* orthorhombic Cd1 F4 Mg1 (space group Cmmm), +1.5% biaxial strain in the (010) plane: GGA-PBEsol calculated smallest direct gap 4.210 eV
* triclinic Nb1 O6 Sb1 Ti1 (space group P-1): LDA calculated smallest direct gap 2.228 eV
* rutile SnO2 (space group P42/mnm), -1% biaxial strain in the (110) plane: HSEsol calculated smallest direct gap 2.976 eV [experiment: unstrained SnO2 (tetragonal, P42/mnm): band gap 3.54 eV (300 K)]
* S3 Sb2, atomically thin sheet, +2% uniaxial strain in its plane, at right angles to a shortest lattice vector, other dimensions held: PW91 calculated smallest direct gap 1.435 eV